1. YAlN2 [R-3m]: PBE harmonic mean of the directional hole effective masses 0.445 m_e, G_H 87.72 GPa, E_Hill 227.4 GPa, elastic stiffness c11 329.2 GPa, elastic stiffness c12 133.8 GPa
2. SrCa₂F₆ [No. 139], uniaxially strained by +3% along [100]: GW (G0W0@PBEsol) calculated direct gap E_g,dir 10.47 eV
3. GaAl₄As₅ [No. 160]: PET-MAD-S 1.6 (machine-learned potential) volume per atom 22.9 Å³/atom
4. Ta₃NbC₄ [No. 221], +2.4% (001) biaxial strain, out-of-plane dimension fixed: PBE electronic density of states at the Fermi level N(E_F) 0.360 states/eV per atom, E_strain 27.95 meV per atom, average in-plane normal stress (+ tensile, − compressive) 15.98 GPa
5. CaAl₂HfO₆ [No. 44], uniaxially strained by +2.4% along [100]: LDA harmonic mean of the directional hole effective masses 1.254 m_e
6. CoPt3GeSi3 [Pm], -1% biaxial strain in the (010) plane: PBE volume per atom 14.6 Å³/atom
7. Ti₂CoNiSi₂ [No. 38]: PBEsol longest Co bond length in the first coordination shell 2.904 Å
8. Co₂NiCu₂ [No. 160], -1.5% biaxial strain parallel to (0001): revPBE net magnetic moment μ 0.72 μB/atom
9. wurtzite GaN [P63mc], +1% uniaxial strain along [0001]: PBEsol ε_s 10.5 [experiment: unstrained GaN (wurtzite, P63mc): static permittivity 9]
10. CsKMnF₆ [No. 216]: PBEsol (remark: doubtful) harmonic mean of the directional hole effective masses 8.890 m_e
11. Na₂H₂SbI [No. 6]: PBE volume per atom 23.9 Å³/atom
12. romarchite (SnO): LDA lowest optical-branch frequency at the BZ center (negative for an imaginary mode) 118.2 1/cm